formula & space group & method & result \\
\hline
B4 Co2 La1 Ru2 Y1 & C222, #21 & PBEsol & DOS within ~0.4 eV of E$_{F}$ 0.442 states/eV per atom; Hill-averaged shear modulus G$_{H}$ 77.05 GPa; Hill Young's modulus E$_{H}$ 193.6 GPa; highest phonon frequency at q = 0 for the cell used in the calculation 722.5 1/cm; ΔH$_{mix}$ relative to LaRuCoB$_{2}$ (I$\bar{4}$m2) and YRuCoB$_{2}$ (I$\bar{4}$m2) 13.76 meV/atom; Poisson's ratio ν$_{H}$ in the Hill approximation 0.257 \\
Al1 Ge5 Ni4 Pt2 & I4/mmm, #139 & optB88-vdW & DOS within ~0.4 eV of E$_{F}$ 0.443 states/eV per atom \\